Simulation summary

| Formula | Space group | Method | Distance to the convex hull [meV per atom] | E<sub>coh</sub> [eV atom⁻¹] | Volumetric mass density [g/cm³] |
|---|---|---|---|---|---|
| barium titanium nickel arsenide BaTiNiAs<sub>2</sub> | I-4m2, no. 119 | DFT-r2SCAN | 0.0 | 4.47 | 6.01 |